isolated Pd(ads) at step B (triangular microfacet) of Zn(0001) / r²SCAN+rVV10 (remark: this method missed its lab check on metal adatoms; probably depends on the cell's size; one such structure, met by chance) / adsorption energy from the free atom, once it has entered or rearranged the surface: -4.899 eV